Calculated properties

Within vdW-DF, HfSn2SSe5 in P3m1 (+0.75% uniaxial strain along [1-100]) is found to have a hole effective mass m_h* harmonically averaged over directions of 0.587 m₀.
C13H11Br2N2Sb in Cm (-1% biaxial strain in the (001) plane) was studied in DFT (LDA) (remark: doubtful: the cell may not be fully relaxed), where its hole effective mass m_h* harmonically averaged over directions equals 4.497 m₀.
the Li-Nb-Ru-Pb compound LiNbRuPb in F-43m was studied in DFT-PBEsol, where its hole effective mass m_h* harmonically averaged over directions equals 0.616 m₀, its modulus of rigidity (Hill average) equals 56.80 GPa, its VRH-averaged elastic modulus E equals 151.9 GPa, its elastic stiffness c11 equals 211.5 GPa and its elastic stiffness c12 equals 127.2 GPa.
ordered ScTeCl0.5Br0.5 in Cm was studied in MS-PBEl, where its hole effective mass m_h* harmonically averaged over directions equals 0.828 m₀.